| compound | functional | remark | Ea,fwd (from the adjacent pre-TS minimum) [eV] | reverse reaction barrier, Eb,rev, from the minimum reached by downhill relaxation from the TS to the product side [eV] |
|---|---|---|---|---|
| the reaction AlBrCl* → AlCl* + Br* on D023-ZrAl3(110) | non-spin-polarized r2SCAN+rVV10//rev-vdW-DF2 in VASP | the same calculation in rev-vdW-DF2 missed its lab check; these minima needn't be the lowest | 0.220 | 0.180 |
| dissociation of adsorbed CHF₂ into adsorbed CF₂ and H on Rh(100) | non-spin-polarized r2SCAN+rVV10//rev-vdW-DF2 in VASP | the same calculation in rev-vdW-DF2 missed its lab check; these minima needn't be the lowest | 0.124 | 0.875 |
| the reaction Al(C2H5)F* → Al(C2H5)* + F* on Ni2Al3(10-11) | non-spin-polarized r2SCAN+rVV10//rev-vdW-DF2 in VASP | the same calculation in rev-vdW-DF2 missed its lab check; these minima needn't be the lowest | 0.204 | 0.015 |